{"compound": "Mn_2 cluster on the clean InP(110) surface", "system": "lowest-energy geometry found, no chemical reaction with the support", "method": "HSE06+D3(BJ)//r²SCAN+rVV10", "remark": "the same calculation in r2SCAN+rVV10 missed its lab check; an atom lies within the surface; the intact adatom is only metastable; a much lower form may have been missed; rests on an intact structure that is metastable against reacting with the surface; the heaped form may be barely stable, or a saddle", "energy gain per atom on clustering of isolated adatoms (positive if clustering is favourable) [eV]": -0.05, "energy required to detach a single atom from the cluster onto the bare surface as an isolated adatom [eV]": -0.11}
{"compound": "Sb_2 on ML 1T-SnS2", "system": "lowest-energy geometry found, no chemical reaction with the support", "method": "PBEsol", "remark": "the same calculation in r2SCAN+rVV10 missed its lab check", "energy gain per atom on clustering of isolated adatoms (positive if clustering is favourable) [eV]": 0.51, "energy required to detach a single atom from the cluster onto the bare surface as an isolated adatom [eV]": 1.01, "per-atom atomisation energy of the adsorbed cluster into gas-phase atoms, leaving the clean slab [eV]": 2.06}
{"compound": "Al_5/ML-MoTe2 (ML = monolayer)", "system": "lowest-energy geometry found, no chemical reaction with the support", "method": "r²SCAN+rVV10", "remark": "this method missed its lab check", "energy gain per atom on clustering of isolated adatoms (positive if clustering is favourable) [eV]": 0.77, "energy required to detach a single atom from the cluster onto the bare surface as an isolated adatom [eV]": 1.03, "formation energy per atom relative to the bulk metal [eV]": 1.53, "per-atom atomisation energy of the adsorbed cluster into gas-phase atoms, leaving the clean slab [eV]": 2.21, "dissociation energy into adsorbed 3-atom and 2-atom clusters [eV]": 2.16}
{"compound": "Co_2 cluster on the clean m-ZrO2(-111) surface", "system": "lowest-energy geometry found, no chemical reaction with the support", "method": "rev-vdW-DF2", "remark": "the same calculation in r2SCAN+rVV10 missed its lab check; rests on an intact structure that is metastable against reacting with the surface", "energy gain per atom on clustering of isolated adatoms (positive if clustering is favourable) [eV]": 0.93, "energy required to detach a single atom from the cluster onto the bare surface as an isolated adatom [eV]": 1.87}
{"compound": "a 4-atom Sn cluster on monolayer WS2", "system": "lowest form found, unreacted with the surface", "method": "r²SCAN+rVV10", "remark": "this method missed its lab check; the flat form isn't level", "energy gain per atom on clustering of isolated adatoms (positive if clustering is favourable) [eV]": 1.48, "energy required to detach a single atom from the cluster onto the bare surface as an isolated adatom [eV]": 2.36, "per-atom atomisation energy of the adsorbed cluster into gas-phase atoms, leaving the clean slab [eV]": 2.49, "dissociation energy into adsorbed 2-atom and 2-atom clusters [eV]": 2.64}
{"compound": "a 3-atom Re cluster on bare GaN(10-10)", "system": "lowest form found, unreacted with the surface", "method": "PBEsol", "remark": "the same calculation in r2SCAN+rVV10 missed its lab check; rests on an intact structure that is metastable against reacting with the surface", "energy gain per atom on clustering of isolated adatoms (positive if clustering is favourable) [eV]": 1.41, "energy required to detach a single atom from the cluster onto the bare surface as an isolated adatom [eV]": 2.00}
{"compound": "Nb_6 on ML 1T-PtSe2", "system": "lowest-energy geometry found, no chemical reaction with the support", "method": "PBEsol", "remark": "the same calculation in r2SCAN+rVV10 missed its lab check; an atom lies within the surface; includes the cost of undoing the adatoms' reaction with the surface; a much lower form may have been missed; a larger cell may hold a lower, longer shape; includes a reaction with the surface; rests on an intact structure that is metastable against reacting with the surface; the flat form isn't level", "energy gain per atom on clustering of isolated adatoms (positive if clustering is favourable) [eV]": -0.99}
{"compound": "Mn_5 on the Ru(0001) surface with θ_H = 1 ML in fcc hollows", "system": "lowest-energy geometry found, no chemical reaction with the support", "method": "PBEsol", "remark": "the same calculation in r2SCAN+rVV10 missed its lab check; a larger cell may hold a lower, longer shape; rests on an intact structure that is metastable against reacting with the surface", "energy gain per atom on clustering of isolated adatoms (positive if clustering is favourable) [eV]": 0.50, "energy required to detach a single atom from the cluster onto the bare surface as an isolated adatom [eV]": 0.73, "per-atom atomisation energy of the adsorbed cluster into gas-phase atoms, leaving the clean slab [eV]": 3.52, "dissociation energy into adsorbed 3-atom and 2-atom clusters [eV]": 0.91}
{"compound": "4-atom Nb cluster on bare β-Mo2N(001)", "system": "lowest-energy geometry found, no chemical reaction with the support", "method": "RPBE", "remark": "the same calculation in r2SCAN+rVV10 missed its lab check", "energy gain per atom on clustering of isolated adatoms (positive if clustering is favourable) [eV]": 0.84, "formation energy per atom relative to the bulk metal [eV]": 0.95, "per-atom atomisation energy of the adsorbed cluster into gas-phase atoms, leaving the clean slab [eV]": 5.44}
{"compound": "Ag_4/SiO2(101) (α-cristobalite, 2.4 OSiMe3 nm⁻², 2.4 OH nm⁻²)", "system": "lowest-energy geometry found, no chemical reaction with the support", "method": "rev-vdW-DF2", "remark": "the same calculation in r2SCAN+rVV10 missed its lab check; an atom lies within the surface; may include a change of the surface itself; a cluster changed between flat and heaped in this method; the flat form isn't level", "energy gain per atom on clustering of isolated adatoms (positive if clustering is favourable) [eV]": 1.10, "energy required to detach a single atom from the cluster onto the bare surface as an isolated adatom [eV]": 1.79}
{"compound": "a 6-atom Ni cluster on Pt(111)", "system": "lowest form found, unreacted with the surface", "method": "RPBE", "remark": "the same calculation in r2SCAN+rVV10 missed its lab check", "energy gain per atom on clustering of isolated adatoms (positive if clustering is favourable) [eV]": 0.28, "energy required to detach a single atom from the cluster onto the bare surface as an isolated adatom [eV]": 0.46, "formation energy per atom relative to the bulk metal [eV]": 0.46, "per-atom atomisation energy of the adsorbed cluster into gas-phase atoms, leaving the clean slab [eV]": 3.67, "dissociation energy into adsorbed 4-atom and 2-atom clusters [eV]": 0.87, "dissociation energy into adsorbed 3-atom and 3-atom clusters [eV]": 0.71}
{"compound": "Sb_5 cluster on the clean ZrN(100) surface", "system": "lowest-energy geometry found, no chemical reaction with the support", "method": "PBEsol", "remark": "the same calculation in r2SCAN+rVV10 missed its lab check; the flat form isn't level", "energy gain per atom on clustering of isolated adatoms (positive if clustering is favourable) [eV]": -0.10, "energy required to detach a single atom from the cluster onto the bare surface as an isolated adatom [eV]": -0.18, "per-atom atomisation energy of the adsorbed cluster into gas-phase atoms, leaving the clean slab [eV]": 3.41, "dissociation energy into adsorbed 3-atom and 2-atom clusters [eV]": 0.81}
{"compound": "a 6-atom Bi cluster on bare MgO(100)", "system": "lowest form found, unreacted with the surface", "method": "HSE06+D3(BJ)//r²SCAN+rVV10", "remark": "the same calculation in r2SCAN+rVV10 missed its lab check", "energy gain per atom on clustering of isolated adatoms (positive if clustering is favourable) [eV]": 1.70, "per-atom atomisation energy of the adsorbed cluster into gas-phase atoms, leaving the clean slab [eV]": 2.39, "dissociation energy into adsorbed 4-atom and 2-atom clusters [eV]": 1.22}
{"compound": "a 3-atom Mg cluster on θ-TaN(0001), with a full layer of NH in the places of the next N", "system": "lowest form found, unreacted with the surface", "method": "PBEsol", "remark": "the same calculation in r2SCAN+rVV10 missed its lab check; rests on an intact structure that is metastable against reacting with the surface; an idealized termination", "energy gain per atom on clustering of isolated adatoms (positive if clustering is favourable) [eV]": -0.17, "energy required to detach a single atom from the cluster onto the bare surface as an isolated adatom [eV]": -0.41, "formation energy per atom relative to the bulk metal [eV]": 0.19, "per-atom atomisation energy of the adsorbed cluster into gas-phase atoms, leaving the clean slab [eV]": 1.53}
{"compound": "2-atom Ir cluster on the clean buckled-dimer Ge(100)-p(2×2) surface", "system": "minimum-energy geometry found, adsorbate–surface reaction allowed", "method": "rev-vdW-DF2", "remark": "the same calculation in r2SCAN+rVV10 missed its lab check; may include a change of the surface itself; an atom lies within the surface; it reacts with the surface, and a lower structure may well be missing", "energy gain per atom on clustering of isolated adatoms (positive if clustering is favourable) [eV]": 0.01}
{"compound": "a 3-atom Ni cluster on bare CoSi2(111), ending in a Si-Co-Si trilayer", "system": "lowest form found, unreacted with the surface", "method": "RPBE", "remark": "the same calculation in r2SCAN+rVV10 missed its lab check; the flat form isn't level", "energy gain per atom on clustering of isolated adatoms (positive if clustering is favourable) [eV]": -0.52, "energy required to detach a single atom from the cluster onto the bare surface as an isolated adatom [eV]": -0.06, "formation energy per atom relative to the bulk metal [eV]": -0.36, "per-atom atomisation energy of the adsorbed cluster into gas-phase atoms, leaving the clean slab [eV]": 4.50}
{"compound": "Sb_2 supported on hydroxylated α-Al2O3 (0001) with 15.3 bridging OH/nm²", "system": "lowest-energy geometry found, no chemical reaction with the support", "method": "PBEsol", "remark": "the same calculation in r2SCAN+rVV10 missed its lab check; the flat form isn't level", "energy gain per atom on clustering of isolated adatoms (positive if clustering is favourable) [eV]": 1.37, "energy required to detach a single atom from the cluster onto the bare surface as an isolated adatom [eV]": 2.73, "per-atom atomisation energy of the adsorbed cluster into gas-phase atoms, leaving the clean slab [eV]": 1.96}
{"compound": "a 3-atom Sb cluster on bare RuAl(110)", "system": "lowest form found, unreacted with the surface", "method": "r²SCAN+rVV10", "remark": "this method missed its lab check; the program warned about an electronic state; the slab's magnetism may be an artefact", "energy gain per atom on clustering of isolated adatoms (positive if clustering is favourable) [eV]": 0.00, "energy required to detach a single atom from the cluster onto the bare surface as an isolated adatom [eV]": -0.03, "per-atom atomisation energy of the adsorbed cluster into gas-phase atoms, leaving the clean slab [eV]": 4.35}
{"compound": "Au_2/F-TiN(111) (full F layer on the next N sites)", "system": "lowest-energy geometry found, no chemical reaction with the support", "method": "PBEsol", "remark": "the same calculation in r2SCAN+rVV10 missed its lab check; the intact adatom is only metastable; a cluster changed between flat and heaped in this method; an idealized termination", "energy gain per atom on clustering of isolated adatoms (positive if clustering is favourable) [eV]": 1.10, "energy required to detach a single atom from the cluster onto the bare surface as an isolated adatom [eV]": 2.19}
{"compound": "Al_2 adsorbed on the (2×1) O/Mo(110) surface with 0.50 ML O in triply coordinated sites", "system": "minimum-energy geometry found, adsorbate–surface reaction allowed", "method": "r²SCAN+rVV10", "remark": "this method missed its lab check; it reacts with the surface, and a lower structure may well be missing", "energy gain per atom on clustering of isolated adatoms (positive if clustering is favourable) [eV]": 0.42, "formation energy per atom relative to the bulk metal [eV]": -0.24, "per-atom atomisation energy of the adsorbed cluster into gas-phase atoms, leaving the clean slab [eV]": 3.98}
{"compound": "Zn_6 on ML 1T-HfS2", "system": "lowest-energy geometry found, no chemical reaction with the support", "method": "PBEsol", "remark": "the same calculation in r2SCAN+rVV10 missed its lab check; a larger cell may hold a lower, longer shape", "energy gain per atom on clustering of isolated adatoms (positive if clustering is favourable) [eV]": 0.60, "energy required to detach a single atom from the cluster onto the bare surface as an isolated adatom [eV]": 0.75, "formation energy per atom relative to the bulk metal [eV]": 0.75, "per-atom atomisation energy of the adsorbed cluster into gas-phase atoms, leaving the clean slab [eV]": 0.83, "dissociation energy into adsorbed 4-atom and 2-atom clusters [eV]": 0.81, "dissociation energy into adsorbed 3-atom and 3-atom clusters [eV]": 0.19}
{"compound": "adsorbed Zn2 cluster on fully H-capped 4H-SiC(0001) (one Si–H bond per top-layer Si)", "system": "lowest-energy geometry found, no chemical reaction with the support", "method": "PBEsol", "remark": "the same calculation in r2SCAN+rVV10 missed its lab check", "energy gain per atom on clustering of isolated adatoms (positive if clustering is favourable) [eV]": 0.09, "energy required to detach a single atom from the cluster onto the bare surface as an isolated adatom [eV]": 0.17, "formation energy per atom relative to the bulk metal [eV]": 1.45, "per-atom atomisation energy of the adsorbed cluster into gas-phase atoms, leaving the clean slab [eV]": 0.13}
{"compound": "Co_4 cluster on the clean α-MoO3(010) surface", "system": "lowest-energy geometry found, no chemical reaction with the support", "method": "rev-vdW-DF2", "remark": "the same calculation in r2SCAN+rVV10 missed its lab check; an atom lies within the surface; may include a change of the surface itself; includes the cost of raising sunken adatoms to the surface; the flat form isn't level", "energy gain per atom on clustering of isolated adatoms (positive if clustering is favourable) [eV]": -0.48, "energy required to detach a single atom from the cluster onto the bare surface as an isolated adatom [eV]": -0.47}
{"compound": "2-atom Mn cluster on bare β-Si3N4(0001)", "system": "lowest-energy geometry found, no chemical reaction with the support", "method": "PBEsol", "remark": "the same calculation in r2SCAN+rVV10 missed its lab check; the flat form may be barely stable, or a saddle; the surface is metastable, as it has a lower form", "energy gain per atom on clustering of isolated adatoms (positive if clustering is favourable) [eV]": -0.43, "energy required to detach a single atom from the cluster onto the bare surface as an isolated adatom [eV]": -0.85, "per-atom atomisation energy of the adsorbed cluster into gas-phase atoms, leaving the clean slab [eV]": 4.36}